formula & space group & case & functional & remark & result \\
\hline
Ga3ZnPt4Y2 & P-4m2 & -2.4% [110] uniaxial strain & PBEsol & - & D(E) averaged from about 0.2 eV below to about 0.2 eV above EF 0.427 states/eV per atom; strain energy per atom 4.609 meV atom⁻¹; uniaxial stress σ (positive in tension) -3.496 GPa \\
SnCd4Ca5 & P4/mmm & with the lattice vectors of Ca5In4Sn & HSE06 & - & D(E) averaged from about 0.2 eV below to about 0.2 eV above EF 0.522 states/eV per atom \\
CuCoIrW & F-43m & under 6 GPa & r²SCAN-L & - & D(E) averaged from about 0.2 eV below to about 0.2 eV above EF 0.491 states/eV per atom; mean magnitude of the group velocity on the Fermi surface 3.099 10⁵ m/s; degree of spin polarisation around EF 76.78 %; largest single-site spin moment (m_max) 1.088 μB \\
InFeRuV & F-43m & with the lattice vectors of TaRuFeIn & r²SCAN+SOC & doubtful: the cells may be in different spin or electronic states, so their differences needn't come from the stated change & D(E) averaged from about 0.2 eV below to about 0.2 eV above EF 0.924 states/eV per atom \\
Ni3VSe4 & P-42m & (001) plane strained biaxially by -1% & HSEsol & - & D(E) averaged from about 0.2 eV below to about 0.2 eV above EF 0.673 states/eV per atom; strain energy per atom 1.079 meV atom⁻¹; mean in-plane stress (negative in compression) -0.932 GPa \\
Ta2HfC & Cmmm & - & r2SCAN & - & D(E) averaged from about 0.2 eV below to about 0.2 eV above EF 0.481 states/eV per atom; mean magnitude of the group velocity on the Fermi surface 4.650 10⁵ m/s \\
CrW3B4 & Imm2 & - & r2SCAN & - & D(E) averaged from about 0.2 eV below to about 0.2 eV above EF 0.398 states/eV per atom \\
PtIrPd6 & P4/mmm & - & LAK & - & D(E) averaged from about 0.2 eV below to about 0.2 eV above EF 1.566 states/eV per atom \\
SnAgPd & P4/nmm & with the lattice vectors of PdNiSn & PBEsol & - & D(E) averaged from about 0.2 eV below to about 0.2 eV above EF 0.387 states/eV per atom \\
Fe4Ti3Mg & R-3m & - & HSE06 & doubtful & D(E) averaged from about 0.2 eV below to about 0.2 eV above EF 0.322 states/eV per atom; degree of spin polarisation around EF 18.52 %; largest single-site spin moment (m_max) 2.745 μB \\
Ge3S4Te2 & P-3m1 & - & mBEEF & - & D(E) averaged from about 0.2 eV below to about 0.2 eV above EF 0.499 states/eV per atom \\
SnAlSc6 & P4/mmm & applied [001]–[100] shear of +3% & PBEsol & - & D(E) averaged from about 0.2 eV below to about 0.2 eV above EF 1.637 states/eV per atom; strain energy per atom 3.134 meV atom⁻¹; τ 1.544 GPa \\
Al2Cu3Ni2Nb & P3m1 & - & LDA & - & D(E) averaged from about 0.2 eV below to about 0.2 eV above EF 0.506 states/eV per atom \\
AgSbTe2 & Amm2 & - & LDA & - & D(E) averaged from about 0.2 eV below to about 0.2 eV above EF 0.429 states/eV per atom; mean magnitude of the group velocity on the Fermi surface 6.623 10⁵ m/s \\
Ga4PBi3 & R3m & - & optB88-vdW & - & D(E) averaged from about 0.2 eV below to about 0.2 eV above EF 0.109 states/eV per atom \\
Cu3Pd5 & P4/mmm & - & OFR2 & - & D(E) averaged from about 0.2 eV below to about 0.2 eV above EF 1.103 states/eV per atom \\
BiZnCaSb & I4/mmm & - & LDA & - & D(E) averaged from about 0.2 eV below to about 0.2 eV above EF 0.177 states/eV per atom \\
AlAuHf2 & I4/mmm & - & HSE06 & - & D(E) averaged from about 0.2 eV below to about 0.2 eV above EF 0.609 states/eV per atom; mean magnitude of the group velocity on the Fermi surface 5.077 10⁵ m/s \\
HfCu2P2 & P-3m1 & - & TM & - & D(E) averaged from about 0.2 eV below to about 0.2 eV above EF 0.123 states/eV per atom \\
Co4ZnGa3 & R-3m & - & HSE06 & - & D(E) averaged from about 0.2 eV below to about 0.2 eV above EF 0.189 states/eV per atom \\
Pb2TiTaO6 & P4/mmm & - & TPSS & - & D(E) averaged from about 0.2 eV below to about 0.2 eV above EF 0.303 states/eV per atom; degree of spin polarisation around EF 31.99 %; largest single-site spin moment (m_max) 0.518 μB \\
Pd2C & I4/mcm & with the lattice vectors of Pd2B & PBEsol+SOC & - & D(E) averaged from about 0.2 eV below to about 0.2 eV above EF 0.505 states/eV per atom \\
CrIrTlO6 & P312 & - & SOGGA & doubtful & D(E) averaged from about 0.2 eV below to about 0.2 eV above EF 0.613 states/eV per atom; degree of spin polarisation around EF 27.74 %; largest single-site spin moment (m_max) 1.573 μB \\
CoGdGe3 & Pmn21 & - & r2SCAN & - & D(E) averaged from about 0.2 eV below to about 0.2 eV above EF 0.342 states/eV per atom; degree of spin polarisation around EF -9.82 %; Voigt–Reuss–Hill shear modulus 60.60 GPa; Hill-averaged Young's modulus 151.5 GPa; largest single-site spin moment (m_max) 7.068 μB; relative total energy (I4mm phase taken as zero) 41.96 meV atom⁻¹ \\
PbNb5 & Cmmm & applied [001]–[100] shear of +2.4% & OFR2 & - & D(E) averaged from about 0.2 eV below to about 0.2 eV above EF 0.845 states/eV per atom \\
Ca2Pd4AgSb3 & P-4m2 & - & r²SCAN+rVV10 & doubtful & D(E) averaged from about 0.2 eV below to about 0.2 eV above EF 0.398 states/eV per atom \\
L12 Ir3Zr & - & under 2 GPa & PBEsol & - & D(E) averaged from about 0.2 eV below to about 0.2 eV above EF 0.679 states/eV per atom; mean magnitude of the group velocity on the Fermi surface 5.246 10⁵ m/s; Voigt–Reuss–Hill shear modulus 170.5 GPa; Hill-averaged Young's modulus 432.3 GPa; C11 459.3 GPa; C12 235.4 GPa \\
Zn8Si & I4/mmm & with the lattice vectors of Cu8Si & PBEsol & doubtful: the k-mesh, or the interpolation on it, may be too coarse & D(E) averaged from about 0.2 eV below to about 0.2 eV above EF 0.236 states/eV per atom \\
CuGe4Se3Te2 & I4mm & under 4 GPa & PBEsol & - & D(E) averaged from about 0.2 eV below to about 0.2 eV above EF 0.345 states/eV per atom \\
Al4Pt2WTi & Pmm2 & - & HSE06 & - & D(E) averaged from about 0.2 eV below to about 0.2 eV above EF 0.300 states/eV per atom \\
Ag5ZrMg4 & P4/mmm & - & LDA & - & D(E) averaged from about 0.2 eV below to about 0.2 eV above EF 0.484 states/eV per atom \\
Mo2Ir2Si3Ge & P4mm & - & HSE06 & - & D(E) averaged from about 0.2 eV below to about 0.2 eV above EF 0.456 states/eV per atom \\